Calculated properties

| formula | system | method | remark | result |
|---|---|---|---|---|
| gaseous Si(SiH3)F2 | name: difluoro(silyl)silicon | G0W0@ωB97X-D3(BJ)//ωB97X-D3(BJ) | not checked against measurements | binding energy of occupied level 13 counted down from the HOMO, degenerate levels counted once 37.4 eV |
| gaseous Rh(MeCp)(C2H4)2 | name: bis(ethylene)(methylcyclopentadienyl)rhodium | G0W0@ωB97X-D3(BJ)//ωB97X-D3(BJ) | not checked against measurements | binding energy of occupied level 13 counted down from the HOMO, degenerate levels counted once 13.1 eV; binding energy of occupied level 14 counted down from the HOMO, degenerate levels counted once 13.5 eV; binding energy of occupied level 15 counted down from the HOMO, degenerate levels counted once 13.9 eV; binding energy of occupied level 16 counted down from the HOMO, degenerate levels counted once 14.3 eV; binding energy of occupied level 17 counted down from the HOMO, degenerate levels counted once 14.5 eV; binding energy of occupied level 18 counted down from the HOMO, degenerate levels counted once 14.5 eV |
| gaseous Hacnac | name: 4-methylamino-3-penten-2-one | G0W0@ωB97X-D3(BJ)//ωB97X-D3(BJ) | - | binding energy of occupied level 13 counted down from the HOMO, degenerate levels counted once 15.9 eV; binding energy of occupied level 14 counted down from the HOMO, degenerate levels counted once 16.7 eV; binding energy of occupied level 15 counted down from the HOMO, degenerate levels counted once 18.2 eV; binding energy of occupied level 16 counted down from the HOMO, degenerate levels counted once 19.2 eV |
| gaseous ReO2F2 | name: difluorodioxorhenium | G0W0@ωB97X-D3(BJ)//ωB97X-D3(BJ) | not checked against measurements | binding energy of occupied level 13 counted down from the HOMO, degenerate levels counted once 17.7 eV; binding energy of occupied level 14 counted down from the HOMO, degenerate levels counted once 17.7 eV; binding energy of occupied level 15 counted down from the HOMO, degenerate levels counted once 30.3 eV; binding energy of occupied level 16 counted down from the HOMO, degenerate levels counted once 30.8 eV; binding energy of occupied level 17 counted down from the HOMO, degenerate levels counted once 37.1 eV |
| gaseous Ru(PF3)5 | name: pentakis(trifluorophosphine)ruthenium | G0W0@ωB97X-D3(BJ)//ωB97X-D3(BJ) | not checked against measurements | binding energy of occupied level 13 counted down from the HOMO, degenerate levels counted once 19.4 eV; binding energy of occupied level 14 counted down from the HOMO, degenerate levels counted once 19.6 eV; binding energy of occupied level 15 counted down from the HOMO, degenerate levels counted once 19.7 eV; binding energy of occupied level 16 counted down from the HOMO, degenerate levels counted once 19.7 eV; binding energy of occupied level 17 counted down from the HOMO, degenerate levels counted once 20.1 eV; binding energy of occupied level 18 counted down from the HOMO, degenerate levels counted once 22.7 eV |
| gaseous Co(NMe2)2 | name: bis(dimethylamido)cobalt | G0W0@ωB97X-D3(BJ)//ωB97X-D3(BJ) | not checked against measurements | binding energy of occupied level 13 counted down from the HOMO, degenerate levels counted once 12.8 eV; binding energy of occupied level 14 counted down from the HOMO, degenerate levels counted once 12.8 eV; binding energy of occupied level 15 counted down from the HOMO, degenerate levels counted once 13.0 eV; binding energy of occupied level 16 counted down from the HOMO, degenerate levels counted once 13.4 eV; binding energy of occupied level 17 counted down from the HOMO, degenerate levels counted once 13.5 eV; binding energy of occupied level 18 counted down from the HOMO, degenerate levels counted once 14.7 eV |
| gaseous WF6(NMe3) | name: hexafluoro(trimethylamine)tungsten | G0W0@ωB97X-D3(BJ)//ωB97X-D3(BJ) | not checked against measurements | binding energy of occupied level 13 counted down from the HOMO, degenerate levels counted once 16.9 eV; binding energy of occupied level 14 counted down from the HOMO, degenerate levels counted once 17.5 eV; binding energy of occupied level 15 counted down from the HOMO, degenerate levels counted once 17.6 eV; binding energy of occupied level 16 counted down from the HOMO, degenerate levels counted once 18.1 eV; binding energy of occupied level 17 counted down from the HOMO, degenerate levels counted once 18.3 eV; binding energy of occupied level 18 counted down from the HOMO, degenerate levels counted once 21.1 eV |
| gaseous WCp(NO) | name: (cyclopentadienyl)(nitrosyl)tungsten | G0W0@ωB97X-D3(BJ)//ωB97X-D3(BJ) | not checked against measurements; a ground state's spin is unsure; spin-contaminated | binding energy of occupied level 13 counted down from the HOMO, degenerate levels counted once 14.2 eV; binding energy of occupied level 14 counted down from the HOMO, degenerate levels counted once 14.3 eV; binding energy of occupied level 15 counted down from the HOMO, degenerate levels counted once 14.3 eV; binding energy of occupied level 16 counted down from the HOMO, degenerate levels counted once 15.2 eV; binding energy of occupied level 17 counted down from the HOMO, degenerate levels counted once 18.2 eV; binding energy of occupied level 18 counted down from the HOMO, degenerate levels counted once 18.6 eV |
| gaseous MoCl5(NMe3) | name: pentachloro(trimethylamine)molybdenum | G0W0@ωB97X-D3(BJ)//ωB97X-D3(BJ) | not checked against measurements | binding energy of occupied level 13 counted down from the HOMO, degenerate levels counted once 13.6 eV; binding energy of occupied level 14 counted down from the HOMO, degenerate levels counted once 13.6 eV; binding energy of occupied level 15 counted down from the HOMO, degenerate levels counted once 13.8 eV; binding energy of occupied level 16 counted down from the HOMO, degenerate levels counted once 13.9 eV; binding energy of occupied level 17 counted down from the HOMO, degenerate levels counted once 14.7 eV; binding energy of occupied level 18 counted down from the HOMO, degenerate levels counted once 14.9 eV |
| gaseous Ge(OH)(OtBu) | name: (tert-butoxo)(hydroxo)germanium | G0W0@ωB97X-D3(BJ)//ωB97X-D3(BJ) | - | binding energy of occupied level 13 counted down from the HOMO, degenerate levels counted once 17.4 eV; binding energy of occupied level 14 counted down from the HOMO, degenerate levels counted once 19.0 eV |
| gaseous W(CO)4(thf) | name: tetracarbonyl(tetrahydrofuran)tungsten | G0W0@ωB97X-D3(BJ)//ωB97X-D3(BJ) | not checked against measurements | binding energy of occupied level 13 counted down from the HOMO, degenerate levels counted once 15.3 eV; binding energy of occupied level 14 counted down from the HOMO, degenerate levels counted once 15.4 eV; binding energy of occupied level 15 counted down from the HOMO, degenerate levels counted once 15.4 eV; binding energy of occupied level 16 counted down from the HOMO, degenerate levels counted once 16.4 eV; binding energy of occupied level 17 counted down from the HOMO, degenerate levels counted once 16.5 eV; binding energy of occupied level 18 counted down from the HOMO, degenerate levels counted once 17.4 eV |
| gaseous IrCp(CO)(PMe3) | name: carbonyl(cyclopentadienyl)(trimethylphosphine)iridium | G0W0@ωB97X-D3(BJ)//ωB97X-D3(BJ) | not checked against measurements | binding energy of occupied level 13 counted down from the HOMO, degenerate levels counted once 14.3 eV; binding energy of occupied level 14 counted down from the HOMO, degenerate levels counted once 14.5 eV; binding energy of occupied level 15 counted down from the HOMO, degenerate levels counted once 15.1 eV; binding energy of occupied level 16 counted down from the HOMO, degenerate levels counted once 15.1 eV; binding energy of occupied level 17 counted down from the HOMO, degenerate levels counted once 15.6 eV; binding energy of occupied level 18 counted down from the HOMO, degenerate levels counted once 17.5 eV |
| gaseous ClF4 | name: chlorine tetrafluoride | G0W0@ωB97X-D3(BJ)//ωB97X-D3(BJ) | not checked against measurements | binding energy of occupied level 13 counted down from the HOMO, degenerate levels counted once 21.2 eV; binding energy of occupied level 14 counted down from the HOMO, degenerate levels counted once 28.2 eV; binding energy of occupied level 15 counted down from the HOMO, degenerate levels counted once 28.8 eV; binding energy of occupied level 16 counted down from the HOMO, degenerate levels counted once 37.1 eV; binding energy of occupied level 17 counted down from the HOMO, degenerate levels counted once 38.0 eV; binding energy of occupied level 18 counted down from the HOMO, degenerate levels counted once 39.9 eV |